Formula; Method; Interfacial work of separation [J m-2]; Shortest distance across the interface [Å]; Interface dipole potential [eV]
I4/mmm KrF2(112) on I-42d CdGeAs2(110); r2SCAN+rVV10; 5.53; 1.78; 1.80